PBEsol gives a copper dopant on a zinc site (site 2 of 3) in ordered Cd0.4Zn0.6S (Cm, no. 8) (1 in 9) a unit-cell edge length a of 6.722 angstrom, a length of lattice vector b of 3.881 angstrom, a lattice constant c of 16.32 angstrom, a ⟨d_NN⟩ (dopant site, 4-fold coordination) of 2.297 angstrom and a change in average atomic volume of -0.865 %.

PBE+D3(BJ) predicts that NbW3S5Se3 (Cm) has a unit-cell edge length a of 15.35 angstrom, a length of lattice vector b of 3.242 angstrom, a lattice constant c of 11.24 angstrom, a crystallographic density D_x of 7.814 g/cc, a mean nearest-neighbour distance of 2.445 angstrom and a cell angle beta (conventional cell) of 127.7 degrees.